DFT results

Formula & Space group & Theory & Result \\
\hline
orthorhombic Eu2TiO5 & - & r2SCAN & formation energy -3.31 eV/atom \\
RbB6 & Pm-3m & r2SCAN & states at the Fermi level per eV per atom of its element (B 2p) 0.21 \\